{"formula": "Pb3SeTe2", "sg": "Pmmn, no. 59", "xc": "DFT (PBEsol)", "remark": "doubtful", "hole mass (harmonic mean over directions) [m_e]": 0.107}
{"formula": "InGa4AlP6", "sg": "Pmm2", "case": "+2% uniaxial strain along [001]", "xc": "DFT (PBEsol)", "hole mass (harmonic mean over directions) [m_e]": 0.236, "energy relative to the unstrained cell [meV/atom]": 2.247, "uniaxial stress, positive in tension [GPa]": 1.810}
{"formula": "Na4HgP2", "sg": "R-3m, no. 166", "case": "-0.75% uniaxial strain along [0001]", "xc": "DFT-LDA", "hole mass (harmonic mean over directions) [m_e]": 0.651}
{"formula": "C8H6I4", "sg": "P-1, no. 2", "case": "at 3 GPa", "xc": "TASK", "hole mass (harmonic mean over directions) [m_e]": 0.858}